Computed values

[DFT-PBE] monoclinic Ti₃CN₂(100) (P2₁/m, no. 11), 10.5 Å film: mean nearest-neighbour distance = 2.019 angstrom, slab thickness d between the centres of the outermost atoms = 9.243 angstrom, shortest nearest-neighbor distance = 1.914 angstrom
[DFT-PBEsol] monoclinic Ru₂GeSi(100) (P2₁, no. 4), 9.5 Å film: mean nearest-neighbour distance = 2.432 angstrom, slab thickness d between the centres of the outermost atoms = 8.060 angstrom, shortest nearest-neighbor distance = 2.376 angstrom
[DFT-PBE] HfMoN2 (P-6m2), (11-20) surface, 4.4 Å film: mean nearest-neighbour distance = 2.113 angstrom, slab thickness d between the centres of the outermost atoms = 2.990 angstrom, shortest nearest-neighbor distance = 2.072 angstrom
[DFT-PBE] rhombohedral ScInN₂(112̄0) (R3̄m, no. 166), 6.6 Å film: mean nearest-neighbour distance = 2.130 angstrom, slab thickness d between the centres of the outermost atoms = 4.801 angstrom, shortest nearest-neighbor distance = 2.070 angstrom
[DFT-PBE] trigonal CdHgSe₂(112̄0) (P3m1, no. 156), 6.6 Å film: mean nearest-neighbour distance = 2.638 angstrom, slab thickness d between the centres of the outermost atoms = 4.747 angstrom, shortest nearest-neighbor distance = 2.602 angstrom
[PBE+D3(BJ)] 3R-WS2 (R3m), sheet, 2 layers: mean nearest-neighbour distance = 2.409 angstrom, thickness between the outermost atoms = 9.219 angstrom, mean interlayer spacing ⟨d⟩ = 6.068 angstrom
[DFT-PBEsol] tetragonal Na₃Cu₂F₅(110) (I4/mmm, no. 139), 9.5 Å film: mean nearest-neighbour distance = 2.078 angstrom, slab thickness d between the centres of the outermost atoms = 8.551 angstrom, shortest nearest-neighbor distance = 1.905 angstrom
[DFT-r2SCAN] cubic tantalum monocarbide(110) (F4̄3m, no. 216), 6.8 Å film: mean nearest-neighbour distance = 2.025 angstrom, slab thickness d between the centres of the outermost atoms = 5.151 angstrom, shortest nearest-neighbor distance = 2.003 angstrom